First-principles data

| crystal | symmetry | system | experiment | functional | transverse speed of sound in a polycrystal [km/s] | elastic Debye temperature [K] |
|---|---|---|---|---|---|---|
| orthorhombic zinc tin arsenide | Amm2 | - | ZnSnAs2 (I-42d): transverse speed of sound 2.49 km/s; ZnSnAs2 (chalcopyrite, I-42d): Debye temperature 271 K (calorimetric, 0 K value, low-temperature specific heat) | PET-OMAD-S (machine-learned potential) | 2.197 | 249.4 |
| CaY2Au2AgIn3 | Imm2 | - | - | PET-MAD-S 1.6 (machine-learned potential) | 1.847 | 216.2 |
| tetragonal Ni-Li compound Ni8Li | I4/mmm | - | - | r2SCAN | 3.288 | 497.2 |
| SrScS2 | Imma | C2/m order | - | PET-OMat-S (machine-learned potential) | 3.392 | 398.0 |
| triclinic ScSeS | P-1 | - | - | r2SCAN | 2.847 | 338.9 |
| tetragonal In4NP2As | I-42m | - | - | PET-OMat-S (machine-learned potential) | 2.449 | 281.5 |
| tetragonal Ta-Cr-Fe compound Ta2CrFe | P4_2/mmc | - | - | MACE-MPA-0 (machine-learned potential) | 2.810 | 383.4 |
| tetragonal BaPbUCoO6 | P4/nmm | - | - | PBEsol | 2.492 | 340.9 |
| orthorhombic cesium zinc silicide (Cs2ZnSi) | Cmcm | - | - | PBEsol | 1.024 | 104.0 |
| orthorhombic CdMgSeTe | Pmn2_1 | with the lattice vectors of HgMgSeTe | - | PBEsol | 1.744 | 187.2 |
| BaAg2SiS3Se | P21 | - | - | MACE-MPA-0 (machine-learned potential) | 1.734 | 198.7 |
| MgCrRh4Ga2 | P4/mmm | - | - | PBEsol | 3.153 | 439.9 |
| orthorhombic RbCN | Pmmn | - | - | PBEsol | 1.343 | 152.9 |
| CaCuAuSn2 | P-1 | - | - | SevenNet-0 (machine-learned potential) | 1.113 | 131.7 |
| tetragonal B2SbAs | P-4m2 | - | - | PBEsol | 4.194 | 548.5 |
| tetragonal yttrium manganese osmium silicide (Y2Mn3OsSi4) | P-4m2 | - | - | r2SCAN | 3.655 | 477.8 |